Simulation summary

Formula; Symmetry; Case; Functional; Result
As4Ni2Pd2TiZr2; Pm; +3% (001) biaxial strain, out-of-plane dimension fixed; DFT-r2SCAN; "mean nearest-neighbour (NN) spacing 2.517 Å; minimum first-shell distance around Ni 2.419 Å; longest center-to-vertex distance in the Ni coordination polyhedron 2.894 Å"
HfN8Ti6Zr; Fmmm; +3% shear deformation between [100] and [010]; DFT-r2SCAN; "mean nearest-neighbour (NN) spacing 2.126 Å; minimum first-shell distance around Zr 2.189 Å; longest center-to-vertex distance in the Zr coordination polyhedron 2.218 Å"
GaGePt6; I-42m; +1.6% (001) biaxial strain, out-of-plane dimension fixed; DFT-r2SCAN; "mean nearest-neighbour (NN) spacing 2.582 Å; minimum first-shell distance around Ge 2.499 Å; longest center-to-vertex distance in the Ge coordination polyhedron 3.140 Å"
tristrontium tungstate; Fm-3m; same cell size and shape as Ba3WO6; DFT-r2SCAN; "mean nearest-neighbour (NN) spacing 2.243 Å; mean first-shell distance at the Sr site 3.010 Å"
BaAuGa; Pnma; on the lattice of CaAuGa; DFT-r2SCAN; "mean nearest-neighbour (NN) spacing 2.734 Å; average Ba-site bond length (16 nearest neighbors) 3.376 Å"
bismuth-I; -; +2% (10-10) biaxial strain, out-of-plane dimension fixed; DFT-r2SCAN; "mean nearest-neighbour (NN) spacing 3.082 Å; minimum first-shell distance around Bi 3.082 Å; longest center-to-vertex distance in the Bi coordination polyhedron 3.731 Å"
NbO10PTa2; Cm; same cell size and shape as Ta2NbVO10; DFT-PBEsol; "mean nearest-neighbour (NN) spacing 1.761 Å; average P-site bond length (5 nearest neighbors) 1.783 Å"
lutetium monoselenide; P63/mmc; same cell size and shape as LuTe; DFT-r2SCAN; "mean nearest-neighbour (NN) spacing 2.974 Å; average Se-site bond length (6 nearest neighbors) 3.019 Å"
NbSn2Te4; C2/m; same cell size and shape as Ti2NbTe4; DFT-r2SCAN; "mean nearest-neighbour (NN) spacing 2.794 Å; average Sn-site bond length (9 nearest neighbors) 3.127 Å"
Ba2S5Sc2; Ima2; same cell size and shape as Ba2Lu2S5; DFT-PBEsol; "mean nearest-neighbour (NN) spacing 2.642 Å; mean first-shell distance at the Sc site 2.549 Å"
Hg2Mg2STe3; R3m; same cell size and shape as Cd2Hg2STe3; DFT-r2SCAN; "mean nearest-neighbour (NN) spacing 2.711 Å; average Mg-site bond length (4 nearest neighbors) 2.758 Å"
In4NAs3; Pmm2; on the lattice of In4NP3; DFT-r2SCAN; "mean nearest-neighbour (NN) spacing 2.357 Å; average As-site bond length (4 nearest neighbors) 2.558 Å"